Computed values

formula  symmetry  system  functional  remark  result
Si/Ti-terminated C54-TiSi$_2$(131) with one Ti atom at 2.8 Å depth replaced by F  -  unit cell with a < b < c, F leaves the site during geometry optimization  rev-vdW-DF2  this method missed its lab check on pure metals; a host atom moved far off its site; reference state: a host atom moved far off its site  segregation energy relative to the equivalent site 4.6 Å below the surface (negative if this site is favored) -0.40 eV
single B-for-Si substitution in the terminating Si plane of CoSi$_2$(111)  -  -  RPBE on rescaled rev-vdW-DF2 geometries  the same calculation in rev-vdW-DF2 missed its lab check on pure metals; the thin clean slab is slightly more stable with its upper planes slid; reference state: a whole plane shifted sideways, so it may depend on the slab's size  segregation energy relative to the equivalent site 6.1 Å below the surface (negative if this site is favored) -0.26 eV
cubic germanium  No. 227  interstitial gold atom at an extrinsic-type stacking fault lying in the (111) plane, in the q = +1 charge state  r2SCAN (VASP)  not checked against measurements; the reference site may not be converged  energy of segregation to the preferred site within or next to the fault (negative when segregation is favored) -0.129 eV
Ru  P63/mmc  Ta on Ru's site at the top of the slip by 1/3[-12-10] on (10-10)  RPBE on r2SCAN geometries  not checked against measurements; the reference site may not be converged  E$_{seg}$ at the site nearest the fault plane, negative for binding -0.504 eV
cubic scandium trialuminide  No. 221  substitutional Cr on the Al sublattice at an anti-phase boundary on (111), displacement vector 1/2[1-10]  PBEsol on r2SCAN geometries  not checked against measurements; this method finds another magnetic state  E$_{seg}$ at the site nearest the fault plane, negative for binding 0.038 eV; minimum segregation energy among sites near the fault, negative if attractive -0.507 eV
cubic silicon  No. 227  iron interstitial at a coherent twin boundary (CTB) lying on (111), in the q = 0 charge state  HSE06 on r2SCAN geometries  not checked against measurements  segregation energy for the most stable site in the planar fault, with negative values meaning binding 0.080 eV
RuAl  Pm-3m  Pt on Ru's site at the antiphase boundary on (112), with a shift of 1/2[11-1], after sliding sideways from the ideal structure  PBEsol on r2SCAN geometries  not checked against measurements  E$_{seg}$ at the site nearest the fault plane, negative for binding 0.805 eV; minimum segregation energy among sites near the fault, negative if attractive 0.337 eV
cubic gold  No. 225  Y substituting for Au at an intrinsic stacking fault (ISF) on (111)  RPBE on rescaled r2SCAN geometries (VASP)  not checked against measurements  E$_{seg}$ at the site nearest the fault plane, negative for binding -0.028 eV
cubic gallium arsenide  No. 216  Cd substituting for Ga at an intrinsic stacking fault (ISF) on (111), in the q = -1 charge state  HSE06 on r2SCAN geometries (VASP)  not checked against measurements; uncertain by about 0.005 eV from the potential step across the fault  dopant segregation energy at the site closest to the fault plane, taken from the side of the polar fault with the lower dopant energy, negative values meaning segregation is favored -0.034 eV
single W-for-Si substitution 0.6 Å beneath the terminating Ni layer of δ-Ni$_2$Si(100)  -  lattice parameters b < a < c  r2SCAN+rVV10 on rescaled rev-vdW-DF2 geometries  the same calculation in rev-vdW-DF2 missed its lab check on pure metals; reference state: metastable, as a structure with a displaced host atom lies lower  segregation energy relative to the equivalent site 3.5 Å below the surface (negative if this site is favored) -0.09 eV
Mo  Im-3m  Hf on Mo's site at the top of the slip by 1/2[1-11] on (110)  r2SCAN  not checked against measurements  E$_{seg}$ at the site nearest the fault plane, negative for binding -0.192 eV; Δγ per 1% of sites (dilute random solution estimate) -1.8 mJ/m²
cubic platinum  No. 225  Cd replacing Pt at the peak of the γ-surface path for a 1/6[11-2] displacement on (111)  RPBE on r2SCAN geometries  not checked against measurements  E$_{seg}$ at the site nearest the fault plane, negative for binding -0.108 eV
cubic tungsten  No. 229  Sb substituting for W at the (112) coherent twin boundary  RPBE on r2SCAN geometries  not checked against measurements  E$_{seg}$ at the site nearest the fault plane, negative for binding -0.303 eV; minimum segregation energy among sites near the fault, negative if attractive -0.453 eV
cubic indium arsenide  No. 216  hydrogen interstitial at a coherent twin boundary (CTB) lying on (111), rotation twin, q = +1  PBEsol on r2SCAN geometries  not checked against measurements  minimum segregation energy over sites in the planar fault, for the side of the polar fault on which the defect has the lower energy, negative if bound to the fault -0.032 eV
hexagonal gallium nitride  No. 186  Cu occupying an interstitial site at the (11-20)-plane prismatic SF, 1/2[1-101] shift, net charge +1 in units of the elementary charge  HSE06 on r2SCAN geometries  not checked against measurements  segregation energy for the most stable site in the planar fault, with negative values meaning binding -2.427 eV
cubic indium antimonide  No. 216  Ge substituting for In at an intrinsic stacking fault (ISF) on (111), in the q = +1 charge state  r2SCAN (VASP)  not checked against measurements; uncertain by about 0.005 eV from the potential step across the fault  dopant segregation energy at the site closest to the fault plane, taken from the side of the polar fault with the lower dopant energy, negative values meaning segregation is favored 0.013 eV; minimum segregation energy over sites near the planar fault, for the side of the polar fault on which the defect has the lower energy, negative if bound to the fault 0.006 eV
single F-for-Si substitution 2.6 Å under the mixed Si–Ti termination of Ti$_5$Si$_3$(0001)  -  F moves off-site on relaxation  rev-vdW-DF2  this method missed its lab check on pure metals; reference state: run without spin, though it may be magnetic  segregation energy relative to the equivalent site 5.1 Å below the surface (negative if this site is favored) -0.18 eV
cubic copper  No. 225  Zn substituting for Cu at the (111) coherent twin boundary  PBEsol on r2SCAN geometries  not checked against measurements  E$_{seg}$ at the site nearest the fault plane, negative for binding -0.023 eV
substitutional P at the Nb site 3.3 Å below the Si-terminated NbSi$_2$(10-12) surface  -  P moves off-site on relaxation  BEEF-vdW on rescaled rev-vdW-DF2 geometries  the same calculation in rev-vdW-DF2 missed its lab check on pure metals; metastable, as a structure with a displaced host atom lies lower; reference state: metastable, as a structure with a displaced host atom lies lower  segregation energy relative to the equivalent site 4.1 Å below the surface (negative if this site is favored) -0.53 eV
hexagonal zirconium  No. 194  Hf replacing Zr at the I$_2$ fault, (0001) plane,  PBEsol on r2SCAN geometries  not checked against measurements  E$_{seg}$ at the site nearest the fault plane, negative for binding 0.016 eV; minimum segregation energy among sites near the fault, negative if attractive 0.004 eV
hexagonal tantalum disilicide  No. 180  In_Si at the (0001) stacking fault, displacement vector 1/6[2-1-10]  PBEsol on r2SCAN geometries  not checked against measurements  E$_{seg}$ at the site nearest the fault plane, negative for binding -0.066 eV; minimum segregation energy among sites near the fault, negative if attractive -0.132 eV
hexagonal zinc oxide  No. 186  Na replacing Zn at the I$_1$ fault, (0001) plane,, in the q = -1 charge state  HSE06 on r2SCAN geometries  not checked against measurements  dopant segregation energy at the site closest to the fault plane, taken from the side of the polar fault with the lower dopant energy, negative values meaning segregation is favored 0.044 eV; minimum segregation energy over sites near the planar fault, for the side of the polar fault on which the defect has the lower energy, negative if bound to the fault -0.006 eV
cubic gallium phosphide  No. 216  S substituting for P at an intrinsic stacking fault (ISF) on (111), in the q = +1 charge state  r2SCAN (VASP)  not checked against measurements; uncertain by about 0.005 eV from the potential step across the fault  dopant segregation energy at the site closest to the fault plane, taken from the side of the polar fault with the lower dopant energy, negative values meaning segregation is favored -0.015 eV
cubic silicon carbide  No. 216  Sc substituting for Si at an intrinsic stacking fault (ISF) on (111), in the q = -1 charge state  PBEsol on rescaled r2SCAN geometries (VASP)  not checked against measurements; uncertain by about 0.01 eV from the potential step across the fault  dopant segregation energy at the site closest to the fault plane, taken from the side of the polar fault with the lower dopant energy, negative values meaning segregation is favored -0.107 eV